Computed values

rhombohedral NbKO3 [#160] ((11-20) in-plane biaxial strain of -2%) was studied in r2SCAN+D3(BJ), where its lowest optical phonon at the zone centre (negative if imaginary) equals 84.26 cm⁻¹, its mean electronic relative permittivity equals 5.122 and its long-wavelength refractive index (mean over directions) equals 2.263. Experiment gives unstrained NbKO3 (Amm2) an electronic permittivity of 4.69 and a refractive index of 2.33 (at 633 nm).

Within r2SCAN, the Fe-Co-Pd compound FeCo3Pd2 [#10] is found to have a lowest optical phonon at the zone centre (negative if imaginary) of 75.94 cm⁻¹.

Within PBEsol, Zr4Ta4HgAu3 [I4mm] is found to have a lowest optical phonon at the zone centre (negative if imaginary) of 57.85 cm⁻¹.

Within PBEsol+SOC, the Mg-Pt-Cu-Pb compound MgPtCuPb [#216] is found to have a lowest optical phonon at the zone centre (negative if imaginary) of 65.20 cm⁻¹.

the calcium tin sulfide CaSnS3 [#62] was studied in r2SCAN, where its lowest optical phonon at the zone centre (negative if imaginary) equals -43.47 cm⁻¹.

Pt4La4SbP3 [#44] (keeping the La4Pt4SbAs3 lattice) was studied in r2SCAN, where its lowest optical phonon at the zone centre (negative if imaginary) equals 37.31 cm⁻¹.

Within HSE06, the Sr-Cu-Al compound Sr2CuAl [#160] is found to have a lowest optical phonon at the zone centre (negative if imaginary) of 68.45 cm⁻¹.

Within SevenNet-0 (machine-learned potential), the lanthanum nitride LaN2 [#15] is found to have a lowest optical phonon at the zone centre (negative if imaginary) of 59.84 cm⁻¹.

Within CHGNet 0.3.0 (machine-learned potential), NaRuO3 [R-3c] is found to have a lowest optical phonon at the zone centre (negative if imaginary) of 67.84 cm⁻¹.

the beryllium selenide BeSe [#164] was studied in HSE06+D3, where its lowest optical phonon at the zone centre (negative if imaginary) equals 95.01 cm⁻¹.

Pt2CdZnMg2O8 [#44] (under uniaxial strain of +0.5% in the [010] direction) was studied in r2SCAN, where its lowest optical phonon at the zone centre (negative if imaginary) equals 113.8 cm⁻¹, its mean electronic relative permittivity equals 4.950 and its long-wavelength refractive index (mean over directions) equals 2.225.

the silver copper indium selenide AgCuIn2Se4 [#121] was studied in r2SCAN, where its lowest optical phonon at the zone centre (negative if imaginary) equals 39.71 cm⁻¹, its mean lattice thermal conductivity at 300 K equals 2.333 W/(m K), its lattice thermal conductivity across the c axis at 300 K equals 2.459 W/(m K) and its mean lattice thermal conductivity at 300 K with a single isotope of each element equals 2.344 W/(m K).

Within MACE-MPA-0 (machine-learned potential), the scandium antimonide ScSb2 [#140] is found to have a lowest optical phonon at the zone centre (negative if imaginary) of 38.31 cm⁻¹.

Within PET-OMAD-S (machine-learned potential), the Ca-Y compound CaY4 [#87] is found to have a lowest optical phonon at the zone centre (negative if imaginary) of 85.37 cm⁻¹.

Sn2Ge4SiC [Fmm2] (+0.8% uniaxial strain along [001]) was studied in GFN1-xTB (tight binding), where its lowest optical phonon at the zone centre (negative if imaginary) equals 39.40 cm⁻¹.

Within SevenNet-0 (machine-learned potential), Ge7STe6 [#166] is found to have a lowest optical phonon at the zone centre (negative if imaginary) of -128.7 cm⁻¹.

the yttrium scandium indium nitride YSc3In2N6 [#156] ((10-10) in-plane biaxial strain of +1.5%) was studied in r2SCAN, where its lowest optical phonon at the zone centre (negative if imaginary) equals 70.80 cm⁻¹.

Within HSE06, Ti3Pt [P63/mmc] is found to have a lowest optical phonon at the zone centre (negative if imaginary) of -123.4 cm⁻¹.

Within PET-OMAD-S (machine-learned potential), Lu5C [R-3m] is found to have a lowest optical phonon at the zone centre (negative if imaginary) of 25.80 cm⁻¹.

Within PET-OMAD-S (machine-learned potential), Hg4S3Te [#160] (keeping the Cd4S3Te lattice) is found to have a lowest optical phonon at the zone centre (negative if imaginary) of 12.73 cm⁻¹.

Sn5Ge4Si [#160] was studied in PBEsol, where its lowest optical phonon at the zone centre (negative if imaginary) equals 27.59 cm⁻¹.

CdBeGe2As4 [#82] was studied in PBEsol, where its lowest optical phonon at the zone centre (negative if imaginary) equals 63.73 cm⁻¹.

the hafnium antimonide HfSb2 [#129] (applied [110]–[001] shear of +6.75%) was studied in PBEsol, where its lowest optical phonon at the zone centre (negative if imaginary) equals 60.12 cm⁻¹.

Within rVV10, Pt4Te4SSe3 [#8] is found to have a lowest optical phonon at the zone centre (negative if imaginary) of 80.29 cm⁻¹.

Within HSE06, the lead aluminum sulfide PbAl2S4 [#97] is found to have a lowest optical phonon at the zone centre (negative if imaginary) of -33.03 cm⁻¹.

Within r2SCAN, CaWO4 [I41/a] (+2% uniaxial strain along [001], other dimensions held) is found to have a lowest optical phonon at the zone centre (negative if imaginary) of 81.95 cm⁻¹, a mean electronic relative permittivity of 3.550, a long-wavelength refractive index (mean over directions) of 1.884 and a birefringence (extraordinary less ordinary index) of 0.012. As measured, unstrained CaWO4 (scheelite, I41/a) has an electronic permittivity of 3.65 (in the basal plane), a refractive index of 1.918 (at 589 nm) and a size of the birefringence of 0.017 (single crystal, natural gem mineral).

the yttrium aluminum silicide YAlSi2 [#164] was studied in PBEsol, where its lowest optical phonon at the zone centre (negative if imaginary) equals 98.23 cm⁻¹, its resistivity from phonons at 300 K (in the basal plane) equals 18.07 μΩ cm, its resistivity from phonons at 300 K (along c) equals 71.24 μΩ cm, its electron-phonon coupling constant λ equals 0.341 and its electrons' mean free path at 300 K equals 9.824 nm.

Within GFN1-xTB (tight binding), laitakarite (Bi4Se2S) (under 4.5 GPa) is found to have a lowest optical phonon at the zone centre (negative if imaginary) of 40.83 cm⁻¹.

A15 IrTi3 ((001) in-plane biaxial strain of +3.6%) was studied in r2SCAN, where its lowest optical phonon at the zone centre (negative if imaginary) equals 108.1 cm⁻¹.

Within PBEsol, the strontium yttrium niobium oxide Sr2YNbO6 [#12] is found to have a lowest optical phonon at the zone centre (negative if imaginary) of 67.41 cm⁻¹, a mean electronic relative permittivity of 4.657 and a long-wavelength refractive index (mean over directions) of 2.158.

Within MACE-MPA-0 (machine-learned potential), rhombohedral FeBiO3 ((0001) in-plane biaxial strain of -2%) is found to have a lowest optical phonon at the zone centre (negative if imaginary) of 88.02 cm⁻¹.

Within r2SCAN+D3(BJ), SOCl2 [#11] (under 1 GPa) is found to have a lowest optical phonon at the zone centre (negative if imaginary) of 50.76 cm⁻¹.